Relaxed structures from a DFT study of Hf(CH3O)(MeCp)(CH3) adsorbed on Si-terminated HfSi(210) (axes b < c < a)

They can include metastable forms and reference structures, such as a clean host or a free molecule. Learned potentials proposed many of the starting structures, and made any amorphous part.

A slab (C8H13Hf49OSi48), relaxed in rev-vdW-DF2 with the first 40 atoms held:
119
Lattice="14.6273 0 0 -0.3528 14.6231 0 0 0 25" pbc="T T F"
Si 0.354 1.42 6
Si 6.852 2.216 6
Si 11.236 5.076 6
Si 3.107 5.872 6
Si 7.491 8.732 6
Si 13.99 9.527 6
Si 3.746 12.387 6
Si 10.244 13.183 6
Hf 12.425 0.544 6.156
Hf 2.293 3.295 6.156
Hf 8.68 4.2 6.156
Hf 13.176 6.951 6.156
Hf 4.935 7.856 6.156
Hf 9.431 10.607 6.156
Hf 1.19 11.512 6.156
Hf 5.686 14.262 6.156
Hf 9.094 0.878 6.669
Hf 13.59 3.629 6.669
Hf 5.349 4.534 6.669
Hf 9.845 7.285 6.669
Hf 1.604 8.19 6.669
Hf 6.1 10.94 6.669
Hf 12.486 11.846 6.669
Hf 2.355 14.596 6.669
Si 4.535 1.957 6.825
Si 11.034 2.753 6.825
Si 0.79 5.613 6.825
Si 7.289 6.409 6.825
Si 11.673 9.269 6.825
Si 3.543 10.065 6.825
Si 7.928 12.925 6.825
Si -0.201 13.721 6.825
Si 4.901 0.217 8.543
Si 9.285 3.077 8.543
Si 1.156 3.873 8.543
Si 5.54 6.732 8.543
Si 12.038 7.528 8.543
Si 1.795 10.388 8.543
Si 8.293 11.184 8.543
Si 12.677 14.044 8.543
Hf 0.362 1.277 8.738
Hf 6.715 2.211 8.757
Hf 11.226 4.941 8.764
Hf 2.975 5.867 8.753
Hf 7.489 8.594 8.763
Hf 13.854 9.518 8.758
Hf 3.736 12.256 8.767
Hf 10.108 13.179 8.755
Hf 11.657 1.632 9.226
Hf 3.393 2.553 9.245
Hf 7.915 5.279 9.246
Hf 14.279 6.211 9.246
Hf 4.17 8.931 9.243
Hf 10.532 9.865 9.246
Hf 0.425 12.592 9.236
Hf 6.777 13.519 9.247
Si 9.05 0.793 9.344
Si 13.496 3.611 9.348
Si 5.312 4.452 9.35
Si 1.569 8.104 9.348
Si 9.768 7.24 9.358
Si 6.015 10.899 9.353
Si 12.449 11.766 9.358
Si 2.27 14.561 9.388
Si 13.823 1.881 11.112
Hf 4.808 0.222 11.19
Hf 9.27 2.993 11.177
Hf 1.064 3.864 11.184
Hf 5.546 6.64 11.188
Hf 11.952 7.525 11.193
Hf 1.807 10.293 11.178
Hf 8.191 11.179 11.19
Si 3.635 4.73 11.341
Si 10.756 12.026 11.336
Hf 12.667 13.939 11.303
Si 7.371 1.074 11.361
Si 10.108 5.562 11.393
Si -0.102 8.383 11.355
Si 6.34 9.225 11.369
Si 2.594 12.899 11.37
Hf 6.002 3.333 11.62
Hf 2.26 6.985 11.616
Hf 8.631 7.899 11.628
Hf 13.129 10.62 11.616
Hf 4.881 11.556 11.627
Hf 9.353 14.271 11.599
Hf 12.399 4.209 11.681
Hf 1.442 0.615 11.792
Si 11.464 1.627 11.986
Si 3.437 2.418 12.047
Si 14.308 6.062 12.043
Si 0.299 12.536 12.02
Si 7.766 5.294 12.064
Si 4.021 8.945 12.062
Si 10.544 9.71 12.062
Si 6.791 13.365 12.067
H 12.353 13.301 13.456
Hf 13.622 1.62 13.763
O 0.951 0.897 13.852
H 12.144 4.612 14.095
C 12.493 14.149 14.189
H 9.961 3.007 14.423
C 12.622 3.773 14.633
H 2.15 14.361 14.599
H 0.139 4.416 14.723
H 11.507 14.206 14.685
C 1.837 0.552 14.922
H 13.212 13.705 14.909
C 13.984 3.74 15.06
H 2.45 1.428 15.192
H 10.168 1.448 15.256
C 10.427 2.517 15.291
C 11.906 2.738 15.313
H 1.257 0.21 15.794
C 14.122 2.667 15.971
C 12.848 2.041 16.116
H 9.972 2.94 16.202
H 0.411 2.378 16.478
H 12.62 1.194 16.76

A slab (C8H13Hf49OSi48), relaxed in rev-vdW-DF2 with the first 40 atoms held:
119
Lattice="14.6273 0 0 -0.3528 14.6231 0 0 0 25" pbc="T T F"
Si 0.354 1.42 6
Si 6.852 2.216 6
Si 11.236 5.076 6
Si 3.107 5.872 6
Si 7.491 8.732 6
Si 13.99 9.527 6
Si 3.746 12.387 6
Si 10.244 13.183 6
Hf 12.425 0.544 6.156
Hf 2.293 3.295 6.156
Hf 8.68 4.2 6.156
Hf 13.176 6.951 6.156
Hf 4.935 7.856 6.156
Hf 9.431 10.607 6.156
Hf 1.19 11.512 6.156
Hf 5.686 14.262 6.156
Hf 9.094 0.878 6.669
Hf 13.59 3.629 6.669
Hf 5.349 4.534 6.669
Hf 9.845 7.285 6.669
Hf 1.604 8.19 6.669
Hf 6.1 10.94 6.669
Hf 12.486 11.846 6.669
Hf 2.355 14.596 6.669
Si 4.535 1.957 6.825
Si 11.034 2.753 6.825
Si 0.79 5.613 6.825
Si 7.289 6.409 6.825
Si 11.673 9.269 6.825
Si 3.543 10.065 6.825
Si 7.928 12.925 6.825
Si -0.201 13.721 6.825
Si 4.901 0.217 8.543
Si 9.285 3.077 8.543
Si 1.156 3.873 8.543
Si 5.54 6.732 8.543
Si 12.038 7.528 8.543
Si 1.795 10.388 8.543
Si 8.293 11.184 8.543
Si 12.677 14.044 8.543
Hf 6.709 2.22 8.738
Hf 0.348 1.284 8.758
Hf 11.234 4.943 8.753
Hf 2.976 5.858 8.767
Hf 7.489 8.594 8.757
Hf 13.852 9.522 8.763
Hf 3.745 12.251 8.755
Hf 10.11 13.17 8.764
Hf 11.659 1.629 9.246
Hf 3.392 2.556 9.236
Hf 7.912 5.281 9.244
Hf 14.269 6.212 9.243
Hf 4.166 8.929 9.247
Hf 10.528 9.868 9.246
Hf 0.422 12.595 9.247
Hf 6.792 13.521 9.226
Si 9.079 0.784 9.348
Si 13.505 3.592 9.348
Si 9.764 7.246 9.35
Si 6.016 10.895 9.344
Si 5.316 4.449 9.388
Si 1.565 8.104 9.353
Si 12.443 11.767 9.358
Si 2.276 14.557 9.358
Si 7.341 1.069 11.112
Hf 9.278 2.984 11.184
Hf 1.06 3.883 11.178
Hf 5.547 6.64 11.19
Hf 11.946 7.532 11.188
Hf 1.792 10.286 11.189
Hf 8.209 11.167 11.176
Hf 12.676 13.958 11.193
Hf 4.796 0.205 11.304
Si 10.082 5.576 11.341
Si 2.577 12.871 11.336
Si 13.825 1.928 11.355
Si 3.647 4.732 11.37
Si -0.117 8.388 11.369
Si 6.337 9.223 11.361
Si 10.758 12.068 11.393
Hf 1.467 0.586 11.616
Hf 12.37 4.256 11.616
Hf 2.249 6.986 11.627
Hf 8.628 7.908 11.62
Hf 13.13 10.647 11.628
Hf 4.855 11.523 11.599
Hf 9.349 14.325 11.681
Hf 6.021 3.284 11.792
Si 11.509 1.654 12.043
Si 3.339 2.429 12.02
Si 7.775 5.322 12.046
Si 6.791 13.328 11.986
Si 14.287 6.063 12.062
Si 4.011 8.939 12.067
Si 10.546 9.72 12.064
Si 0.266 12.603 12.062
H 3.812 14.499 13.455
Hf 7.084 0.863 13.763
O 6.317 2.802 13.853
H 9.75 14.063 14.095
C 5.009 0.037 14.188
H 8.171 11.855 14.425
H 5.126 4.327 14.605
C 8.905 14.528 14.633
H 9.863 2.061 14.718
H 4.737 13.678 14.686
H 4.549 0.748 14.907
C 5.963 3.685 14.922
C 9.2 1.268 15.057
H 6.825 4.324 15.175
H 6.622 12.038 15.281
C 7.687 12.314 15.299
C 7.883 13.797 15.316
H 5.649 3.102 15.802
C 8.125 1.39 15.968
C 7.522 0.106 16.117
H 8.13 11.867 16.204
H 7.822 2.303 16.473
H 6.328 14.487 16.763

A slab (C8H13Hf49OSi48), relaxed in rev-vdW-DF2 with the first 40 atoms held:
119
Lattice="14.6273 0 0 -0.3528 14.6231 0 0 0 25" pbc="T T F"
Si 0.354 1.42 6
Si 6.852 2.216 6
Si 11.236 5.076 6
Si 3.107 5.872 6
Si 7.491 8.732 6
Si 13.99 9.527 6
Si 3.746 12.387 6
Si 10.244 13.183 6
Hf 12.425 0.544 6.156
Hf 2.293 3.295 6.156
Hf 8.68 4.2 6.156
Hf 13.176 6.951 6.156
Hf 4.935 7.856 6.156
Hf 9.431 10.607 6.156
Hf 1.19 11.512 6.156
Hf 5.686 14.262 6.156
Hf 9.094 0.878 6.669
Hf 13.59 3.629 6.669
Hf 5.349 4.534 6.669
Hf 9.845 7.285 6.669
Hf 1.604 8.19 6.669
Hf 6.1 10.94 6.669
Hf 12.486 11.846 6.669
Hf 2.355 14.596 6.669
Si 4.535 1.957 6.825
Si 11.034 2.753 6.825
Si 0.79 5.613 6.825
Si 7.289 6.409 6.825
Si 11.673 9.269 6.825
Si 3.543 10.065 6.825
Si 7.928 12.925 6.825
Si -0.201 13.721 6.825
Si 4.901 0.217 8.543
Si 9.285 3.077 8.543
Si 1.156 3.873 8.543
Si 5.54 6.732 8.543
Si 12.038 7.528 8.543
Si 1.795 10.388 8.543
Si 8.293 11.184 8.543
Si 12.677 14.044 8.543
Hf 7.5 8.588 8.738
Hf 0.352 1.283 8.763
Hf 6.716 2.207 8.758
Hf 11.226 4.945 8.767
Hf 2.97 5.868 8.755
Hf 13.852 9.523 8.756
Hf 3.736 12.252 8.763
Hf 10.112 13.178 8.753
Hf 11.66 1.619 9.243
Hf 3.395 2.553 9.247
Hf 7.915 5.281 9.237
Hf 14.266 6.208 9.246
Hf 4.166 8.944 9.227
Hf 10.53 9.865 9.244
Hf 0.425 12.591 9.245
Hf 6.789 13.521 9.248
Si 9.059 0.792 9.348
Si 1.559 8.105 9.345
Si 6.006 10.922 9.349
Si 12.45 11.764 9.349
Si 13.505 3.587 9.353
Si 5.312 4.455 9.358
Si 9.76 7.25 9.389
Si 2.278 14.551 9.359
Si 6.331 9.192 11.11
Hf 4.816 0.214 11.194
Hf 9.298 2.982 11.177
Hf 1.053 3.867 11.189
Hf 11.945 7.534 11.19
Hf 1.777 10.306 11.177
Hf 8.203 11.176 11.182
Hf 12.684 13.952 11.187
Si 3.619 4.715 11.335
Hf 5.53 6.629 11.307
Si 10.773 12.042 11.34
Si 7.389 1.072 11.356
Si 13.83 1.913 11.369
Si 10.084 5.589 11.371
Si -0.12 8.385 11.358
Si 2.62 12.874 11.395
Hf 1.495 0.589 11.628
Hf 5.993 3.309 11.615
Hf 12.37 4.245 11.627
Hf 2.214 6.959 11.6
Hf 13.14 10.645 11.619
Hf 9.399 14.297 11.615
Hf 4.912 11.517 11.686
Hf 8.579 7.928 11.796
Si 7.791 5.225 12.02
Si 3.963 8.939 11.988
Si 10.575 9.73 12.045
Si 6.821 13.372 12.043
Si 11.511 1.634 12.062
Si 3.407 2.399 12.062
Si 14.279 6.053 12.067
Si 0.277 12.606 12.063
H 5.242 5.963 13.433
Hf 6.115 8.929 13.756
O 8.083 8.237 13.853
H 4.74 11.953 14.034
C 5.37 6.82 14.159
H 9.706 7.187 14.613
C 5.153 11.087 14.585
H 4.385 6.863 14.653
H 7.304 11.66 14.825
H 6.097 6.386 14.878
C 8.983 7.954 14.93
H 3.326 9.871 15.038
C 6.477 11.011 15.109
H 9.533 8.87 15.202
C 4.382 10.063 15.215
H 8.421 7.576 15.798
C 6.519 9.932 16.024
C 5.216 9.347 16.111
H 7.388 9.622 16.601
H 3.868 7.78 16.724
C 4.784 8.28 17.067
H 5.558 7.511 17.205
H 4.573 8.72 18.054

A slab (C8H13Hf49OSi48), relaxed in rev-vdW-DF2 with the first 40 atoms held:
119
Lattice="14.6273 0 0 -0.3528 14.6231 0 0 0 25" pbc="T T F"
Si 0.354 1.42 6
Si 6.852 2.216 6
Si 11.236 5.076 6
Si 3.107 5.872 6
Si 7.491 8.732 6
Si 13.99 9.527 6
Si 3.746 12.387 6
Si 10.244 13.183 6
Hf 12.425 0.544 6.156
Hf 2.293 3.295 6.156
Hf 8.68 4.2 6.156
Hf 13.176 6.951 6.156
Hf 4.935 7.856 6.156
Hf 9.431 10.607 6.156
Hf 1.19 11.512 6.156
Hf 5.686 14.262 6.156
Hf 9.094 0.878 6.669
Hf 13.59 3.629 6.669
Hf 5.349 4.534 6.669
Hf 9.845 7.285 6.669
Hf 1.604 8.19 6.669
Hf 6.1 10.94 6.669
Hf 12.486 11.846 6.669
Hf 2.355 14.596 6.669
Si 4.535 1.957 6.825
Si 11.034 2.753 6.825
Si 0.79 5.613 6.825
Si 7.289 6.409 6.825
Si 11.673 9.269 6.825
Si 3.543 10.065 6.825
Si 7.928 12.925 6.825
Si -0.201 13.721 6.825
Si 4.901 0.217 8.543
Si 9.285 3.077 8.543
Si 1.156 3.873 8.543
Si 5.54 6.732 8.543
Si 12.038 7.528 8.543
Si 1.795 10.388 8.543
Si 8.293 11.184 8.543
Si 12.677 14.044 8.543
Hf 11.245 4.932 8.738
Hf 0.344 1.289 8.767
Hf 6.715 2.212 8.755
Hf 2.97 5.867 8.756
Hf 7.481 8.597 8.763
Hf 13.857 9.522 8.753
Hf 3.744 12.25 8.762
Hf 10.109 13.174 8.758
Hf 11.66 1.625 9.236
Hf 3.384 2.552 9.246
Hf 7.911 5.288 9.228
Hf 14.276 6.209 9.244
Hf 4.17 8.935 9.245
Hf 10.534 9.866 9.247
Hf 0.424 12.587 9.243
Hf 6.788 13.521 9.247
Si 5.305 4.449 9.345
Si 9.751 7.266 9.349
Si 1.568 8.108 9.349
Si 12.451 11.759 9.348
Si 9.057 0.799 9.358
Si 13.505 3.594 9.388
Si 6.023 10.895 9.359
Si 2.269 14.554 9.353
Si 10.077 5.537 11.11
Hf 4.798 0.212 11.189
Hf 1.063 3.878 11.19
Hf 5.523 6.65 11.177
Hf 11.948 7.52 11.182
Hf 1.802 10.296 11.187
Hf 8.208 11.182 11.194
Hf 12.69 13.949 11.177
Si 7.364 1.059 11.335
Hf 9.275 2.974 11.307
Si -0.109 8.386 11.34
Si 13.829 1.933 11.37
Si 3.625 4.73 11.358
Si 6.365 9.218 11.395
Si 10.781 12.039 11.356
Si 2.595 12.881 11.369
Hf 1.488 0.589 11.627
Hf 5.959 3.304 11.601
Hf 2.258 6.989 11.619
Hf 13.143 10.641 11.615
Hf 4.887 11.556 11.628
Hf 9.385 14.276 11.615
Hf 8.656 7.86 11.685
Hf 12.325 4.272 11.794
Si 11.536 1.569 12.02
Si 7.71 5.284 11.991
Si 14.32 6.074 12.046
Si 10.565 9.716 12.043
Si 3.398 2.397 12.067
Si 4.022 8.95 12.062
Si 0.276 12.601 12.062
Si 6.8 13.366 12.062
H 8.984 2.313 13.435
Hf 9.87 5.275 13.756
O 11.834 4.573 13.853
H 8.435 8.268 14.043
C 9.118 3.169 14.161
H 13.43 3.484 14.614
C 8.885 7.42 14.594
H 8.132 3.218 14.655
H 11.025 8.047 14.781
H 9.842 2.732 14.88
C 12.728 4.272 14.928
H 7.098 6.162 15.092
C 10.221 7.38 15.086
H 13.303 5.174 15.195
C 8.152 6.382 15.246
H 12.158 3.913 15.8
C 10.31 6.306 16.006
C 9.024 5.692 16.127
H 11.2 6.021 16.563
H 7.743 4.081 16.774
C 8.643 4.62 17.099
H 9.448 3.884 17.237
H 8.427 5.063 18.084
